PBEsol predicts that Na2H2OTe (Pm) has a d_min(Na–first shell) of 2.304 angstrom and a maximum first-shell bond length around sodium of 2.646 angstrom.

r2SCAN predicts that Na3Y3Se5S (Cm) has a d_min(Na–first shell) of 2.989 angstrom and a maximum first-shell bond length around sodium of 3.069 angstrom.

r2SCAN gives alpha-NaOH (Cmcm) ((001)-plane biaxial strain: +3%) (remark: doubtful) a d_min(Na–first shell) of 2.290 angstrom.